Within r2SCAN+rVV10, Cd2InSbTe2 (Imm2) is found to have a volumetric mass density of 5.71 g cm⁻³ and a cohesive energy of 2.57 eV atom⁻¹.
Within r2SCAN+rVV10, Os₂TaAl (#225) is found to have a volumetric mass density of 16.61 g cm⁻³, an energy above the convex hull of competing phases of -187 meV atom⁻¹, a cohesive energy of 7.95 eV atom⁻¹ and a density of states at the Fermi level of 0.03 per eV per atom.
Within r2SCAN+rVV10, CoGeTe (#61) is found to have a volumetric mass density of 8.18 g cm⁻³, an energy above the convex hull of competing phases of 7 meV atom⁻¹ and a cohesive energy of 4.01 eV atom⁻¹.
Within r2SCAN+rVV10, BiScTe₃ (#62) is found to have a volumetric mass density of 6.42 g cm⁻³, an energy above the convex hull of competing phases of 34 meV atom⁻¹ and a cohesive energy of 3.68 eV atom⁻¹.
ZnAl₂B₆ (#191) was studied in r2SCAN+rVV10, where its volumetric mass density equals 3.95 g cm⁻³, its energy above the convex hull of competing phases equals 83 meV atom⁻¹, its cohesive energy equals 5.18 eV atom⁻¹ and its density of states at the Fermi level equals 0.10 per eV per atom.
Within r2SCAN+U, Mo₂O₃(PO₄)₂ (#42) is found to have a volumetric mass density of 3.47 g cm⁻³ and an energy above the convex hull of competing phases of 24 meV atom⁻¹.
Sb₇Te₁₃ (#164) was studied in rev-vdW-DF2, where its volumetric mass density equals 6.39 g cm⁻³, its energy above the convex hull of competing phases equals 54 meV atom⁻¹ and its density of states at the Fermi level equals 0.38 per eV per atom.
Within r²SCAN, CdAlGe₃Si₃AsS (#160) is found to have a volumetric mass density of 4.08 g cm⁻³, an energy above the convex hull of competing phases of 29 meV atom⁻¹, a cohesive energy of 3.87 eV atom⁻¹ and a density of states at the Fermi level of 0.05 per eV per atom.